Calculated properties

ruthenium in P63/mmc, #194, Ta solute atom at an Ru lattice site near the I2 SF on (0001) by r²SCAN (remark: not checked against measurements) → segregation energy (on the site nearest the fault plane, negative if bound) -0.292 eV
zinc oxide in P63mc, #186, S solute atom at an O lattice site near the I2 SF on (0001), in the q = 0 charge state by PBEsol on r²SCAN geometries (remark: not checked against measurements) → segregation energy (on the site nearest the fault plane, negative if bound) -0.075 eV
SiC in F-43m, interstitial Na at the intrinsic stacking fault on (111), charge +1 by r²SCAN (VASP) (remark: not checked against measurements; uncertain by about 0.01 eV from the potential step across the fault) → segregation energy (on the lowest site in the fault, negative if bound, from the side of the polar fault on which the guest's energy is lower) -1.330 eV
indium nitride in P63mc, #186, Ti solute atom at an In lattice site near the I2 SF on (0001), in the q = +1 charge state by r²SCAN (remark: not checked against measurements) → segregation energy (on the site nearest the fault plane, negative if bound, from the side of the polar fault on which the guest's energy is lower) 0.143 eV, segregation energy (on the lowest site near the fault, negative if bound, from the side of the polar fault on which the guest's energy is lower) 0.003 eV
molybdenum in Im-3m, #229, As substituting for Mo at the (112) coherent twin boundary by r²SCAN (remark: not checked against measurements) → segregation energy (on the site nearest the fault plane, negative if bound) -0.177 eV, segregation energy (on the lowest site near the fault, negative if bound) -0.387 eV
gallium nitride in P63mc, #186, Mg replacing Ga at the I1 fault, (0001) plane,, in the q = -1 charge state by HSE06 on r²SCAN geometries (remark: not checked against measurements) → segregation energy (on the site nearest the fault plane, negative if bound, from the side of the polar fault on which the guest's energy is lower) 0.085 eV, segregation energy (on the lowest site near the fault, negative if bound, from the side of the polar fault on which the guest's energy is lower) -0.003 eV
single Ag-for-Si substitution 3.1 Å beneath the terminating Ni layer of δ-Ni2Si(100), axis convention b < a < c by r²SCAN+rVV10 on rescaled rev-vdW-DF2 geometries (remark: the same calculation in rev-vdW-DF2 missed its lab check on pure metals) → segregation energy (from the like site 3.5 Å deep, negative if this site is favored) 0.09 eV
Rh in Fm-3m, Se on Rh's site at the intrinsic stacking fault on (111) by PBEsol on r²SCAN geometries (remark: not checked against measurements) → segregation energy (on the site nearest the fault plane, negative if bound) -0.149 eV